Computed values

| formula | symmetry | system | functional | remark | result |
|---|---|---|---|---|---|
| RhNiP | P4/nmm | (100) surface, 8.7 Å film | DFT-PBEsol | - | N(E) within ~0.2 eV of EF 0.437 states/eV per atom |
| TaAu5 | Amm2 | (010) surface, 5.6 Å film | DFT-HSE06 | doubtful: the cells may differ in a second way, such as a distortion that only some of them made, so their differences needn't come from the stated change | N(E) within ~0.2 eV of EF 0.398 states/eV per atom |
| NiFe | - | (110) slab, about 10 Å thick ({110} on the underlying cubic axes), with Co for the outermost Fe | DFT-HSE06 | - | N(E) within ~0.2 eV of EF 0.281 states/eV per atom; spin polarization P close to the Fermi level 9.38 %; largest local magnetic moment (spin contribution) 3.318 Bohr magnetons |
| LaYNiCu | F4̄3m, no. 216 | - | DFT-HSE06 | - | N(E) within ~0.2 eV of EF 0.594 states/eV per atom; average Fermi velocity 5.216 10⁵ m/s |
| uranium dodecaboride | Fm3̄m, no. 225 | (001)-oriented surface, 11.1 Å film | DFT-HSE06 | - | N(E) within ~0.2 eV of EF 0.177 states/eV per atom |
| HfAu5 | Cmmm | (010) surface, 18.1 Å film | vdW-DF-C09 | - | N(E) within ~0.2 eV of EF 0.487 states/eV per atom |
| Ti₆GaN | R3̄, no. 148 | (112̄0)-oriented surface, 3.8 Å film | DFT-r2SCAN | - | N(E) within ~0.2 eV of EF 1.216 states/eV per atom |
| PtAl₄Ge | P4/mmm, no. 123 | - | BLYP | - | N(E) within ~0.2 eV of EF 0.241 states/eV per atom |